low-density amorphous structure of InGaZnO4 at 5.24 grams per cubic centimetre, In atom (neighbours O at 2.11, 2.15, 2.33 and 2.34 Å; nearest metal Ga at 2.95 Å; 1.94 Å from the defect) with the most spin in its sphere at an O vacancy (charge +1; the missing O was bonded to 1 In, 1 Ga and 2 Zn; nearest metals In at 1.9 Å, Zn at 2.3 Å, Zn at 2.4 Å, Ga at 2.7 Å and Zn at 3.6 Å); DFT (r2SCAN) (remark: a learned potential made the glass; this form is never the stable one in HSE06); s-orbital spin population in the atom's PAW sphere: 0.176 electrons; p component of the local spin magnetization in the PAW sphere: 0.080 electrons; d-orbital spin population in the atom's PAW sphere: -0.002 electrons